Within DFT (r2SCAN), CrAs2 (space group Pnnm) (remark: not the ground state; doubtful: it relaxed to a cell whose proportions differ from the given one's by over 8%) is found to have a Hill shear modulus of 58.96 GPa, an isotropic Young's modulus in the Voigt–Reuss–Hill (VRH) scheme of 143.9 GPa, a largest on-site spin moment of 2.901 μB, a Poisson's ratio νH in the Hill approximation of 0.220, an isotropic aggregate VP of 5.191 km/s and a speed of sound (shear waves, polycrystal) of 3.110 km/s.

Ta3Nb2Zn (space group P4/mmm, no. 123) was studied in hybrid DFT (HSE06), where its calculated band gap equals 0.00 eV.

Within MS-PBEl, YTeH (space group P-6m2, no. 187) is found to have a hole conductivity effective mass (directional harmonic mean) of 0.209 m_0.

Y4GaAs5 (space group Imm2, no. 44) was studied in OFR2, where its conduction-band effective mass equals 0.63 m_0.

Cs2LiAlCl6 (space group Fm-3m) (at 1 GPa) was studied in GW (G₀W₀@HSE06), where its calculated Eg^dir equals 7.104 eV.

Within DFT (LDA), SrNiTeO6 (space group P312) (remark: doubtful) is found to have a total (electronic + ionic) dielectric constant of 10.4.

Na2CdCl2Br2 (space group I4/mmm, no. 139) was studied in PBE0, where its calculated Eg^dir equals 4.679 eV.

Within OFR2, Ti3CoIr2Al6 (space group Cmmm, no. 65) is found to have a formation energy per atom of -0.62 eV/atom.

MgZr3Au2NiAl2 (space group Amm2, no. 38) was studied in BEEF-vdW, where its formation energy per atom equals -0.50 eV/atom.

K2V2Br5Cl (space group Amm2, no. 38) (on the lattice of Rb2V2Br5Cl) was studied in hybrid DFT (HSE06), where its net spin moment equals 0.60 μ_B/atom.

Li4Zn4AsP3 (space group Cm) was studied in DFT-PBEsol, where its conduction-band effective mass equals 0.20 m_0.

Within WC, PdPt5Ag2 (space group Immm, no. 71) (-1.6% uniaxial strain along [001]) is found to have a density of states within about 0.2 eV of the Fermi energy of 0.978 states/eV per atom.

Ag2Al2TeSe3 (space group C2) was studied in DFT-PBEsol (remark: doubtful), where its mean electronic dielectric constant ε∞ equals 7.887 and its long-wavelength index of refraction (isotropic average) equals 2.808.

Within DD-r²SCANH, Ba2SrH3O3Br3 (space group R3, no. 146) (+2% uniaxial strain along [11-20]) is found to have a calculated Eg^dir of 7.095 eV.

Within DFT-PBEsol, CeZrPd2Sb2 (space group C2/m, no. 12) (+3% uniaxial strain along [11-20]) is found to have an a-axis lattice constant of 7.808 Å, a b lattice parameter of 4.692 Å, a length of lattice vector c of 6.977 Å, a ρ of 8.938 g/cm3, an average nearest-neighbor distance ⟨dNN⟩ of 2.793 Å and a distance from palladium to the closest atom in its first coordination shell of 2.674 Å.

TaTiW6 (space group P4/mmm, no. 123) was studied in LAK, where its cell volume per atom equals 16.4 Å³/atom.

NaAgF2 (space group P21/m, no. 11) (+2% uniaxial strain along [100]) was studied in DFT-PBEsol (remark: doubtful), where its total (electronic + ionic) dielectric constant equals 10.6.

ordered AlP0.25As0.75 (space group Pmm2, no. 25) (-4.5% uniaxial strain along [001]) was studied in DFT-PBEsol (remark: without LO-TO splitting), where its highest phonon wavenumber at q = 0 (without LO–TO splitting) equals 420 cm^-1.

Within hybrid DFT (HSE06), CsSnBr3 (space group I4/mcm, no. 140) (remark: without LO-TO splitting) is found to have a highest phonon wavenumber at q = 0 (without LO–TO splitting) of 150 cm^-1.

HfAuCu4 (space group F-43m, no. 216) (+1% biaxial strain in the (001) plane) was studied in PET-OMat-S (machine-learned potential), where its strain energy equals 2.046 meV atom⁻¹ and its half-trace of the in-plane stress tensor (compression negative) equals 2.294 GPa.

Within DFT-PBEsol, CuInSb (space group P4/nmm, no. 129) is found to have an elastic constant C33 of 119.4 GPa, an elastic constant C44 of 14.66 GPa, a ħω_p (directional average) of 7.260 eV, a ρ0λ averaged over transport directions of 10.91 10⁻¹⁶ Ω m², a basal-plane resistivity scaling figure of merit (ρ0λ) of 10.32 10⁻¹⁶ Ω m² and a ρ0λ along c of 12.33 10⁻¹⁶ Ω m².

Ga2AlPSb2 (space group P3m1, no. 156) (+2% biaxial strain in the (10-10) plane, other dimensions held) was studied in DFT (r2SCAN) (remark: without LO-TO splitting), where its highest phonon wavenumber at q = 0 (without LO–TO splitting) equals 334 cm^-1.

Within DFT (r2SCAN), Li2AcAlSe3S (space group Cm) is found to have a lowest optical phonon frequency at Γ (imaginary shown as negative) of 76.07 cm^-1, a mean electronic dielectric constant ε∞ of 5.423 and a long-wavelength index of refraction (isotropic average) of 2.329.

Within DFT (r2SCAN), YInS2 (space group R-3m, no. 166) is found to have a lowest optical phonon frequency at Γ (imaginary shown as negative) of 41.96 cm^-1.